Computed values

1. RhGeTe4 [C2/m]: r²SCAN+rVV10 theoretical layer band gap 0.00 eV
2. CoMn2O6 [P-31m]: r²SCAN+U+rVV10 layer electron affinity 6.72 eV, layer net moment 7 μB per formula unit, layer thickness between outermost nuclei 1.89 Å, layer strain when freed 0.0 %, layer spacing in the crystal 4.41 Å, shortest contact between layers 3.00 Å
3. AgAlSeS [Cc], S vacancy: r²SCAN with HSE06 band edges zero phonon line (hole capture at charge -1) 2.32 eV, relaxation energy (hole capture at charge -1) 0.37 eV, mean phonon energy (hole capture at charge -1) 26 meV, lower bound on the Huang Rhys factor (hole capture at charge -1) 14.0, classical barrier to nonradiative capture (hole capture at charge -1) 2.55 eV, emission peak if radiative (hole capture at charge -1) 1.95 eV
4. silver hexafluoroantimonate [Ia-3], native Ag interstitial: r²SCAN with HSE06 band edges unpaired electrons (charge +1) 0.00, unpaired electrons (charge 0) 1, unpaired electrons (charge -1) 0.00
5. Tl2HfSe3 [P21/m], (001) surface, ending in half a plane of Tl over Se, from the bulk band edges: HSE06 hybrid DFT ionization potential 4.0 eV
6. SrCuF4 [I4/mcm]: r2SCAN meta-GGA formation energy -3.1 eV per atom
7. Ru3Al2Si3 [P-1], H interstitial defect, in the growth environment that most promotes this defect: r²SCAN with HSE06 band edges formation energy with Fermi level in mid gap 1.70 eV
8. Ni5O8 [C2/m], (110) surface plane, O termination above O, from the bulk band edges: HSE06 hybrid DFT electron affinity 4.8 eV
9. Chevrel-phase Mo3S4, (01-12) surface plane, S termination above S and Mo: r2SCAN meta-GGA surface energy 0.6 J/m²
10. La3Ir0.875Ta0.125O7 [Cmcm], random alloy: r2SCAN meta-GGA mean sizes of spin moments in atomic spheres (Ir) 0.79 μB, mean sizes of spin moments in atomic spheres (O) 0.07 μB
11. CdSc2Se4 [Fd-3m], self-localized electron: r²SCAN+rVV10 (remark: no self-trapped carrier was found) trapping energy 0.00 eV
12. Ti2InN MAX phase, neutral N vacancy, μ_N at the N-rich limit: r2SCAN meta-GGA unrelaxed formation energy 4.88 eV, change of net moment 0.0 μB
13. Sr2Si5N8 [Pmn21], (010) surface plane, Si termination above 2 N, from the bulk band edges: r2SCAN meta-GGA ionization potential 4.4 eV
14. Ag2CdGeTe2Se2 [C2], (100) surface plane, half a plane of Ag termination above Te, from the bulk band edges: r²SCAN+rVV10 ionization potential 5.0 eV
15. tetragonal lithium metaborate, O vacancy: r²SCAN with HSE06 band edges (remark: further charges may be stable) zero phonon line (electron capture at charge +2) 4.84 eV, relaxation energy (electron capture at charge +2) 1.96 eV, mean phonon energy (electron capture at charge +2) 92 meV, lower bound on the Huang Rhys factor (electron capture at charge +2) 21.3, classical barrier to nonradiative capture (electron capture at charge +2) 1.06 eV, emission peak if radiative (electron capture at charge +2) 2.88 eV
16. SrBiS2F [P4/nmm], (100) surface, ending in SrBiS2F over SrBiS2F: r²SCAN+rVV10 empty surface states below conduction bottom 0.36 eV, tensile surface stress averaged over directions 0.2 N/m
17. V2MoO8 [C2/m]: r2SCAN meta-GGA theoretical least direct gap 1.08 eV
18. Sr2CuAgAs2 [P-6m2], (0001) surface plane, half a plane of Sr termination above CuAs, from the bulk band edges: HSE06 hybrid DFT (remark: The ionisation energy lies outside the usual range, so it may be wrong) ionization potential 1.4 eV
19. CuIn0.125B0.875Se2 [I-42d], random alloy: HSE06 hybrid DFT theoretical band gap 2.4 eV
20. Sn2Se3S [P-1], (-111) surface plane, 2 Se termination above 2 Sn, from the bulk band edges: r²SCAN+rVV10 electron affinity 5.6 eV
21. tetragonal lanthanum oxyfluoride, Mg on the La site: r²SCAN with HSE06 band edges (remark: further charges may be stable) zero phonon line (electron capture at charge 0) 5.10 eV, relaxation energy (electron capture at charge 0) 1.57 eV, mean phonon energy (electron capture at charge 0) 50 meV, lower bound on the Huang Rhys factor (electron capture at charge 0) 31.4, classical barrier to nonradiative capture (electron capture at charge 0) 1.99 eV, emission peak if radiative (electron capture at charge 0) 3.53 eV
22. Hf2Pt3 [I4/mmm], (001) surface, ending in half a plane of Pt over Hf: r2SCAN meta-GGA tensile surface stress averaged over directions 1.7 N/m
23. Cu6NbVTe8 [P-42m], vanadium vacancy: r²SCAN+rVV10 with HSE06 band edges (remark: further charges may be stable) transition level above valence band (0/-1) 0.67 eV, transition level below conduction band (0/-1) 0.68 eV, transition level above valence band (-1/-2) 1.00 eV, transition level below conduction band (-1/-2) 0.35 eV
24. Ag2SiS3 [P21/c], (001) surface plane, half a plane of Ag termination above 2 S, Ag, S, 2 Si, S, Ag, 2 S, 2 Ag and 2 S: r2SCAN meta-GGA outer atoms move out from slab middle (Ag) -0.87 Å
25. calcium fluoride [Fm-3m], Ca vacancy: HSE06 hybrid DFT (remark: shallow levels aren't counted) lowest stable charge -2 e
26. KTP-type KSnO(PO4), N on the O site, crystallographic site 4a located at 0.01, 0.49, 0.42: r²SCAN with HSE06 band edges transition level above valence band (+2/+1) 1.07 eV, transition level below conduction band (+2/+1) 4.11 eV, transition level above valence band (+1/0) 1.40 eV, transition level below conduction band (+1/0) 3.79 eV, transition level above valence band (0/-1) 2.64 eV, transition level below conduction band (0/-1) 2.55 eV
27. AgScS2 [P-3m1], Ag vacancy, in the growth environment that most promotes this defect: r²SCAN with HSE06 band edges formation energy with Fermi level in mid gap -0.22 eV
28. Hg2(H4TeO6)(H6TeO6)·2H2O [P-1], (-111) surface plane, H termination above H, O and H2O2, from the bulk band edges: r²SCAN+rVV10 ionization potential 7.0 eV
29. Ba3Ca2Si2N6 [C2/c]: r²SCAN with HSE06 band edges p type limit above valence band 0.35 eV, n type limit below conduction band -0.20 eV
30. Sr2B2O5 [P21/c], (100) surface, ending in O over Sr and O: r2SCAN meta-GGA outer atoms move out from slab middle (O) -0.32 Å
31. strontium carbide-II, (10-1) surface plane, C termination above Sr: r2SCAN meta-GGA filled surface states above valence top 0.27 eV, tensile surface stress averaged over directions 0.8 N/m
32. CaLaAgTe3 [P21/m], H interstitial defect, in the growth environment that most promotes this defect: r²SCAN+rVV10 with HSE06 band edges (remark: further charges may be stable) formation energy with Fermi level in mid gap 1.75 eV